DFT results

formula  space group  system  functional  remark  result  experiment
rutile SnO2  P42/mnm  N on O's site  r2SCAN with HSE06 band edges  further charges may be stable  unpaired-electron count n_unp at a net charge of 0 1; unpaired-electron count n_unp at a net charge of -1 0.00  -
SZn  No. 156  Cl at the S position, Wyck. 1a, frac. coords. 0 0 0.34  r2SCAN with HSE06 band edges  -  donor level (+1/0) above E_v 3.35 eV; donor level (+1/0) below E_c 0.04 eV; acceptor level (0/−1) above E_v 3.37 eV; acceptor level (0/−1) below E_c 0.02 eV  SZn (phase not stated): defect level below the conduction band = 100 meV (for Cl, donor, anion site), defect level below the conduction band = 0.1 eV (for Cl, donor, Cl on S site)
Ba₂O₆TaY  No. 87  Ta vacancy, at the chemical potential limit most favorable to the defect  r2SCAN with HSE06 band edges  further charges may be stable  defect formation energy at mid-gap 4.12 eV  -
zincblende GeSi  -  N at the Ge position  r2SCAN with HSE06 band edges  -  unpaired-electron count n_unp at a net charge of 0 1; unpaired-electron count n_unp at a net charge of -1 0.00  -
Mg3BN3  P63/mmc  (10-10) surface, ending in Mg2N over Mg2B2N4  r2SCAN  -  position of filled surface states above the valence band edge 0.25 eV; isotropic part of the surface stress tensor (positive for tension) 0.0 N/m  -
InP0.244Sb0.756  F-43m  random alloy  r2SCAN+rVV10  -  E_f -0.21 eV/atom  -
As₃Sr₂Zn₂  No. 12  (001)-oriented surface, outermost layer Sr, subsurface As, from the bulk band edges  HSE06  -  IP 3.32 eV  -
Al₂O₇Si₂  No. 15  Al antisite on the Si site  r2SCAN with HSE06 band edges  -  free-to-bound emission linewidth at room temperature (electron capture in charge state 0) 0.77 eV  -